DFT results

defect complex of an oxygen vacancy and an added nitrogen atom near the a-Al2O3/a-InGaZnO4 heterointerface, 5.1 Å into the a-Al2O3 from interface 2 | r2SCAN (remark: one site in one model; one charge is only metastable; the same calculation in HSE06 missed its lab check) | defect level (0/-1) above E_V of a-InGaZnO4: 1.83 eV
interstitial H near the interface of amorphous SiO2 on amorphous InGaZnO4, 0.6 Å into the amorphous SiO2 from interface 2, bonded to 1 O at charge +1, bonded to 1 Si at charge -1 | r2SCAN (remark: one site in one model; one charge is only metastable; its depth differs with its charge; the same calculation in HSE06 missed its lab check) | defect level (+1/-1) above E_V of a-InGaZnO4: 2.37 eV